Simulation summary

Task: estimate the SevenNet-l3i5 (machine-learned potential) result for MoCrC2 in R-3m (remark: without LO-TO splitting).
Answer: highest optical phonon frequency at Γ 648 1/cm

Q: What does MACE-MPA-0 (machine-learned potential) give for Al2NP in P-4m2 (remark: without LO-TO splitting)?
A: The highest optical phonon frequency at Γ is 532 1/cm.

Task: estimate the PET-OMat-S (machine-learned potential) result for Sn4AuFe6 in R-3m (remark: without LO-TO splitting).
Answer: highest optical phonon frequency at Γ 241 1/cm

Q: What does MACE-MPA-0 (machine-learned potential) give for CuCs3F5 in P4/mbm (remark: without LO-TO splitting)?
A: The highest optical phonon frequency at Γ is 476 1/cm.

Task: estimate the PET-OMAD-S (machine-learned potential) result for Pb2Si in Imm2 (remark: without LO-TO splitting).
Answer: highest optical phonon frequency at Γ 281 1/cm

Q: What does GFN1-xTB (tight binding) give for PbSi4Ge5 in I-4m2 (remark: without LO-TO splitting)?
A: The highest optical phonon frequency at Γ is 317 1/cm.

Q: What does PET-OMAD-S (machine-learned potential) give for hcp Al in P63/mmc (+3% shear strain between [1-100] and [11-20]) (remark: without LO-TO splitting)?
A: The highest optical phonon frequency at Γ is 307 1/cm.

Q: What does WC give for cubic ReO3 in Pm-3m (+0.5% biaxial strain in the (110) plane) (remark: without LO-TO splitting)?
A: The highest optical phonon frequency at Γ is 737 1/cm.